Crystal	Symmetry	Theory	Atomic volume [Å³/atom]
Sr3Pr2UP6	C2/m, #12	r2SCAN+rVV10	26.6
LiP4N7	C2/c, #15	r²SCAN	10.3